First-principles data

| Crystal | Space group | System | Functional | Result | observed |
|---|---|---|---|---|---|
| ordered Mg₀.₅Zn₀.₅Se | P3m1 | - | HSE06+SOC | calculated Eg (direct) 2.485 eV | - |
| SbNbS₄ | P6̄m2 | (0001) biaxial strain, ε = +1% | PBE+D3(BJ) | min. optical phonon freq. at Γ (imag. as negative) 24.25 cm^-1 | - |
| Pt3Ta2Se8 | Pbam | -2% biaxial strain in the (001) plane | GGA-PBEsol | V/N 21.5 Å³ per atom | - |
| Lu₃Sc₅Se | P6̄2m | - | PET-OMat-S (machine-learned potential) | min. optical phonon freq. at Γ (imag. as negative) 65.39 cm^-1 | - |
| spinel cadmium selenochromite | Fd3̄m | - | GGA-PBEsol | theoretical density 5.812 g/cm^3; mean nearest-neighbor separation 2.527 angstrom; a 10.68 angstrom; mean distance d_avg of the 4 nearest atoms from the Se site 2.536 angstrom | density = 5.702 g/cm³ (spinel, X-ray density), a = 10.721 Å (spinel) |
| Ti₃IrSi₄ | Pm | (001) biaxial strain, ε = -1% | r²SCAN | V/N 14.3 Å³ per atom | - |
| C11b Cr₂Al | I4/mmm | - | SCAN | average DOS within approximately ±0.2 eV of the Fermi level 0.763 states/eV per atom; average band velocity magnitude at EF 3.079 10⁵ m/s | - |
| GaBP2 | P-6m2 | - | LDA | min. optical phonon freq. at Γ (imag. as negative) -207.6 cm^-1 | - |